Task: estimate the r²SCAN result for V$_{2}$Mn$_{12}$P$_{7}$ in P-6.
Answer: C11 251 GPa, C12 64.7 GPa, C13 85.5 GPa, C33 212 GPa and C44 97.2 GPa

Q: What does r²SCAN give for Ba$_{3}$Ag$_{2}$Sn$_{9}$ in Immm?
A: The ε$_{2}$^inter(0.5 eV) is 68, the ε$_{2}$^inter(0.75 eV) is 35, the ε$_{2}$^inter(1 eV) is 27, the ε$_{2}$^inter(1.25 eV) is 26, the ε$_{2}$^inter(1.5 eV) is 28 and the ε$_{2}$^inter(2 eV) is 23.

Task: estimate the r2SCAN+rVV10 result for C$_{14}$H$_{13}$BrN$_{2}$OS in P-1.
Answer: electron effective mass m$_{e}$* at 5° to [111] 8.8 m0 and m$_{e}$* at 8° from b 22 m0

Q: What does r²SCAN give for PdCu2Ag in Fm-3m?
A: The unscreened Drude plasma energy is 6.71 eV, the Q$_{LSP}$ (−ε′/ε″) at 633 nm is 0.62, the solar absorptance of an opaque sample is 29 %, the luminous transmittance T$_{lum}$ for a 10 nm thin film is 32 % and the mean imaginary part of the interband dielectric function from 800 to 2500 nm is 24.

Task: estimate the r2SCAN+rVV10 result for Bi$_{2}$TeSe$_{2}$ in R3m.
Answer: K/μ 1.63, longitudinal sound velocity v$_{L}$ 2.79 km/s, v$_{t}$ 1.62 km/s, average sound velocity 1.79 km/s, T$_{Debye}$ 170 K and κ$_{L}$,min 0.34 W/m-K

Task: estimate the r²SCAN result for TiNi$_{2}$Zn in Fm-3m.
Answer: rigidity modulus 61.5 GPa, tensile modulus 165 GPa, negative ratio of transverse to axial strain 0.35, calculated density 7.80 g/cm3, bulk modulus (K) 179 GPa and elastic anisotropy index Aᵁ 2.5

Q: What does r²SCAN give for La$_{3}$PdSn$_{3}$Ge$_{2}$ in P-62m?
A: The V/N is 26 Å³ per atom.

Task: estimate the r²SCAN result for Na4Sc3PaSe8 in R-3m.
Answer: closest Sc–Se contact distance 2.76 Å, closest Pa–Se contact distance 2.86 Å and closest Na–Se contact distance 2.92 Å

Q: What does r²SCAN give for CaPd$_{8}$Al$_{4}$ in I4/mmm?
A: The C11 is 243 GPa, the C12 is 118 GPa, the C13 is 86.2 GPa, the C33 is 224 GPa, the C44 is 36.8 GPa and the C66 is 55.6 GPa.

Task: estimate the r2SCAN+rVV10 result for Cs2HfTe3 in Cmcm.
Answer: E$_{form}$ -1.2 eV/atom

Q: What does r2SCAN+rVV10 give for Cs$_{2}$TlGaCl$_{6}$ in Fm-3m?
A: The occupied Ga 4s band centre relative to the VBM is -7.95 eV, the 4p-projected electron count per Ga site in the occupied bands is 1.6, the 3p-projected electron count per Cl site in the occupied bands is 5.5 and the occupied Cl 3p band centre relative to the VBM is -2.12 eV.

Q: What does r²SCAN give for V$_{4}$Ru$_{5}$Zn in P4/mmm?
A: The magnetisation μ$_{0M}$ is 0.13 T and the spin polarization at the Fermi level is 58 %.

Q: What does r²SCAN give for Ti$_{2}$CSe in R3m?
A: The electronic density of states at the Fermi level N(E$_{F}$) is 0.17 per eV per atom.

Q: What does r²SCAN give for Ca$_{5}$Au$_{6}$In in Immm?
A: The electronic density of states at the Fermi level N(E$_{F}$) is 0.50 per eV per atom.

Task: estimate the r²SCAN result for LaY$_{5}$Al$_{3}$ in P-62m.
Answer: d ln μ/d ln V of the magnetic moment μ 0.77 and bulk modulus (K) 53.1 GPa

Task: estimate the r²SCAN result for Ba$_{2}$Zn$_{5}$Al$_{3}$ in P-4m2.
Answer: reflectance dip wavelength 420 nm and reflectance at the dip 53 %

Task: estimate the r²SCAN result for Cu2O2F in I4/mmm.
Answer: closest Cu–F contact distance 1.92 Å and closest Cu–O contact distance 1.94 Å

Task: estimate the r²SCAN result for Mg$_{2}$AuGa$_{8}$ in P4/mmm.
Answer: C11 88.8 GPa, C12 40.9 GPa, C13 56.5 GPa, C33 77.1 GPa, C44 1.9 GPa and C66 6.2 GPa

Q: What does r²SCAN give for Cu$_{2}$NiPS$_{4}$ in I-4?
A: The average Bader volume of Cu is 13.3 Å³, the average Bader volume of Ni is 12.8 Å³, the average Bader volume of P is 12.1 Å³ and the average Bader volume of S is 21.0 Å³.

Task: estimate the r²SCAN result for Mg5Au6Zn in Immm.
Answer: real part of the dielectric function at 633 nm -32 and imaginary permittivity ε″ at 633 nm 17

Task: estimate the r²SCAN result for ScAgAs$_{2}$ in P4/nmm.
Answer: real part of the dielectric function at 633 nm 3.7 and imaginary permittivity ε″ at 633 nm 21

Q: What does r²SCAN give for V$_{6}$FeIn in Pm-3?
A: The electronic density of states at the Fermi level N(E$_{F}$) is 0.67 per eV per atom.

Task: estimate the r²SCAN result for Zr$_{3}$Sn in Pmmn.
Answer: 4d-projected electron count per Zr site in the occupied bands 3.1, barycentre of the filled part of the Zr 4d band referenced to the Fermi energy -1.56 eV, 5s-projected electron count per Sn site in the occupied bands 1.3, barycentre of the filled part of the Sn 5s band referenced to the Fermi energy -8.14 eV, 5p-projected electron count per Sn site in the occupied bands 3.0 and barycentre of the filled part of the Sn 5p band referenced to the Fermi energy -3.02 eV

Task: estimate the r²SCAN result for Ag$_{2}$Zn$_{4}$Al$_{3}$ in C2/m.
Answer: reflectivity at 450 nm 80 %, reflectivity at 550 nm 78 %, reflectivity at 633 nm 78 % and reflectivity at 650 nm 78 %